A surface Ru atom (bonded to 6 Al and 4 Ru, and to Ti and I of the adsorbate; 0.1 Å above the adsorbate-free surface's top heavy atom; one of 2 alike) beside reacted TiI4 (split into I3Ti (on Al and Ru) and I (on Al and Ru)) on bare RuAl(110) (coverage 1.00 per nm²) was studied in RPBE ΔSCF on r²SCAN+rVV10 geometries (remark: its lab check passed, but had no case like this; other products may be lower), where its Ru 3d5/2 chemical shift referenced to the substrate's own Ru 3d5/2 line equals 0.45 eV.